[r²SCAN+rVV10] Zn2SiO4-II, Ni incorporated on the Zn sublattice (Ni_Zn), 1 of 8 replaced: energy of substitution = 1.76 eV
[PET-OMat-S (machine-learned potential)] PbSi5Ge6 (P3m1), P incorporated on the Ge sublattice (P_Ge) (site 2 of 6), 1 of 18 replaced: energy of substitution = -0.33 eV
[SevenNet-0 (machine-learned potential)] Ca3Pt4Zn7 (P-1), Cd substituting for Zn (next to 3 Pt and 5 Zn), 1 in 14: energy of substitution = 0.29 eV
[SevenNet-l3i5 (machine-learned potential)] LiTiIrSi (lithium titanium iridium silicide) (F-43m), Ca incorporated on the Li sublattice (Ca_Li), 1 of 16 replaced: energy of substitution = 1.75 eV
[DFT-r2SCAN] intermetallic Zr2PtGa2 (P4/mbm), vanadium incorporated on the Zr sublattice, 1 of 12 replaced (remark: doubtful: it includes the strain energy of another functional's geometry): energy of substitution = 1.46 eV
[r²SCAN-L] TiHf2C2N (P3m1), Se substituting for C (next to 3 Hf and 3 Ti), 1 in 8 (remark: doubtful: it includes the strain energy of another functional's geometry): energy of substitution = 1.90 eV
[DFT-r2SCAN] Ag2InGaSe2Te2 (C2), Sb substituting for Se, 1 in 8: energy of substitution = 1.51 eV
[DFT-r2SCAN] Ba2ScZrO6 (barium scandium zirconium oxide) (Fm-3m), C incorporated on the O sublattice (C_O), 1 of 18 replaced (remark: doubtful): energy of substitution = 3.17 eV